DFT results

We ran LAK on r2SCAN geometries on a Zn atom (bonded to 3 O; 3.67 Å from the defect) at an O vacancy (charge +2; the missing O was bonded to 3 In; nearest metals In at 2.2 Å, In at 2.3 Å, In at 2.6 Å, Ga at 3.3 Å and Zn at 3.7 Å) in underdense amorphous InGaZnO₄ of density 4.75 g/cm³ (remark: such values missed their lab check; a learned potential made the glass; includes a lasting rearrangement of the glass) and found that its C_Q(⁶⁷Zn) is 52.3 MHz.
We ran DFT (r2SCAN) on a Zn atom (bonded to 4 O; 3.39 Å from the defect) at an O vacancy holding one H (charge +1; as H on metal; the missing O was bonded to 1 In, 1 Ga and 2 Zn; nearest metals Zn at 1.6 Å, In at 2.0 Å, Ga at 2.5 Å, Zn at 3.1 Å and Zn at 3.3 Å) in amorphous oxide with a metal composition of In:Ga:Zn = 1:1:2 (remark: such values missed their lab check; a learned potential made the glass; includes a lasting rearrangement of the glass) and found that its C_Q(⁶⁷Zn) is 25.1 MHz and its EFG asymmetry parameter η is 0.10.